DFT results

FeGa8Si7O28 (P1, triclinic)
functional: PBE0
remark: the magnetic order is undecided
net magnetic moment μ: 0.09 μB per atom

Bi3InTe4 (bismuth indium telluride) (R-3m, rhombohedral)
functional: vdW-DF3-opt2
net magnetic moment μ: 0.00 μB per atom

Gd3CdO (gadolinium cadmium oxide) (Pm-3m, cubic)
functional: r2SCAN meta-GGA
net magnetic moment μ: 0.00 μB per atom

intermetallic Mn3Ni (P63/mmc, hexagonal)
functional: r2SCAN meta-GGA
net magnetic moment μ: 0.89 μB per atom

intermetallic ScRh2Tl (Fm-3m, cubic)
functional: r2SCAN meta-GGA
net magnetic moment μ: 0.00 μB per atom

aurihydrargyrumite (Au6Hg5)
functional: r2SCAN meta-GGA
net magnetic moment μ: 0.00 μB per atom

Ga3SiCN3 (P3m1, trigonal)
functional: r2SCAN+rVV10
net magnetic moment μ: 0.00 μB per atom

BaNpO4 (barium neptunium oxide) (Pbcm, orthorhombic)
functional: r2SCAN meta-GGA
net magnetic moment μ: 0.00 μB per atom